crystal; method; nearest-neighbor Cu distance at the lowest-energy site [angstrom]; perpendicular height over the clean surface's highest atom, in the most favorable site [angstrom]; Bader charge q in the most favorable site [e]; adatom local spin magnetic moment, magnitude, by Hirshfeld analysis at the energetically most favorable site [μB]
a single Cr adatom on Cu(100); r²SCAN+rVV10; 2.57; 1.85; 0.49; 4.54